First-principles data

Ti (No. 194), free-standing 1.39 nm thick (0001) film, number of atomic layers N = 6 / PBEsol on rescaled r²SCAN geometries (remark: functionals differ widely on its moments) / maximum magnetic moment per atomic site: 0.13 Bohr magnetons / lowest site magnetic moment (largest moment taken as positive): -0.03 Bohr magnetons / Σμ_i over all atoms in the 6-atom cell: 0.22 Bohr magnetons
OsAl intermetallic (No. 221), free-standing 1.21 nm diameter [110] nanowire, 36 atoms/cell, cell formula Al<sub>18</sub>Os<sub>18</sub> / PBEsol on rescaled r²SCAN geometries (remark: functionals differ widely on its moments) / maximum magnetic moment per atomic site: 0.05 Bohr magnetons / lowest site magnetic moment (largest moment taken as positive): 0.00 Bohr magnetons / Σμ_i over all atoms in the 36-atom cell: 0.14 Bohr magnetons
Rh (Fm-3m), cleavage through a sheet of Cd on Rh sites in the (111) plane, 4.0 Cd per nm² or 1 per 4 primitive cells of the plane, neutral cell, cut between atomic planes 2.19 Å apart / DFT-r2SCAN (remark: r2SCAN probably overstates the clean faces' magnetism) / max. atomic magnetic moment (rigid opening displacement δ = 2.2 Å): 0.47 Bohr magnetons / maximum local magnetic moment at large rigid separation: 0.47 Bohr magnetons
AlN (aluminum nitride) (No. 186), cleavage through a sheet of Zn on Al sites in the (10-10) plane, wurtzite, 1.62 Zn atoms/nm² (1 per 4 primitive surface cells), charge-neutral supercell, cleaved across an interlayer spacing of 1.79 Å, both faces terminated by Al and N / DFT-r2SCAN / maximum local magnetic moment at large rigid separation: 0.54 Bohr magnetons
Ir (Fm-3m), cleavage through a sheet of Ni on Ir sites in the (111) plane, 3.91 Ni per nm² or 1 per 4 primitive cells of the plane, neutral cell, cut between atomic planes 2.22 Å apart / DFT-r2SCAN (remark: r2SCAN probably overstates the clean faces' magnetism) / maximum local magnetic moment at large rigid separation: 1.00 Bohr magnetons
Ta<sub>2</sub>N (tantalum nitride) (No. 164), free-standing 1.08 nm diameter [2-1-10] nanowire, 21 atoms/cell, cell formula Ta<sub>14</sub>N<sub>7</sub> / PBEsol on rescaled r²SCAN geometries / maximum magnetic moment per atomic site: 0.30 Bohr magnetons / lowest site magnetic moment (largest moment taken as positive): -0.19 Bohr magnetons / Σμ_i over all atoms in the 21-atom cell: 0.28 Bohr magnetons
OsSi (Pm-3m), free-standing 0.79 nm diameter [110] nanowire, 16 atoms per repeat, as Os8Si8 / RPBE on rescaled r²SCAN geometries / maximum magnetic moment per atomic site: 0.57 Bohr magnetons / lowest site magnetic moment (largest moment taken as positive): -0.03 Bohr magnetons / Σμ_i over all atoms in the 16-atom cell: 2.84 Bohr magnetons
ZnTe (zinc telluride) (No. 216), cleavage on the (100) plane, cleaved between atomic layers 1.53 Å apart, one surface Zn-terminated and the other Te-terminated / DFT-r2SCAN / max. atomic magnetic moment (rigid opening displacement δ = 1.9 Å): 0.18 Bohr magnetons / max. atomic magnetic moment (rigid opening displacement δ = 2.6 Å): 0.20 Bohr magnetons / max. atomic magnetic moment (rigid opening displacement δ = 3.6 Å): 0.22 Bohr magnetons